compound	case	theory	remark	adsorption energy before reaction (negative if bound) [eV]	reaction energy (from the separated reactants to the separated products) [eV]	reaction energy (from the separated reactants to the adsorbed products, before desorption) [eV]	desorption energy of the gaseous product [eV]
(101)-oriented alpha-cristobalite SiO2 with a silanol number of 4.9 OH/nm2 (all single silanols)	reaction O-H* + GeMe4 → O-GeMe3* + CH4 (first ligand exchange), 1.63 nm² surface cell	rev-vdW-DF2//r2SCAN+rVV10	not checked against measurements	-0.39	-1.09	-1.23	0.14